Computed values

r2SCAN run on InGaZnO4 in the amorphous state, O atom (neighbours Zn at 1.94 Å (which has 5 O), Zn at 2.00 Å (4 O), In at 2.06 Å (5 O), Zn at 2.20 Å (6 O); 3.27 Å from the defect) at an O vacancy holding one H (charge -1; as H on metal; the missing O was bonded to 3 In and 1 Ga; nearest metals In at 2.1 Å, In at 2.3 Å, Ga at 2.4 Å, In at 2.6 Å and Ga at 3.7 Å) (remark: not checked against measurements; a learned potential made the glass; metals trap two of the electrons, and in HSE06 such forms are almost never as stable as charge +1; without the cell's charged background, about 0.2 eV higher per unit of positive charge; with the core hole its sign may differ) finished: initial-state O 1s core-level shift (CLS) from the mean O binding energy in the defect-free film = -0.59 eV, ΔEB(O 1s, initial state) with respect to the same site in the defect-free cell = -0.96 eV